DFT results

## amorphous In-Ga-Zn oxide (In:Ga:Zn = 10:1:1), O atom (bonded to 3 In and 1 Zn; 3.13 Å from the defect) at an O vacancy holding one H (charge +1; as H on metal; the missing O was bonded to 2 In and 1 Ga; nearest metals Ga at 2.0 Å, In at 2.3 Å, In at 2.7 Å, Zn at 3.7 Å and Ga at 3.8 Å)
r2SCAN meta-GGA results
remark: such values missed their lab check; a learned potential made the glass; the sign means little, as η is near 1
quadrupole coupling C_Q of ¹⁷O: 2.79 MHz
field-gradient asymmetry η: 0.94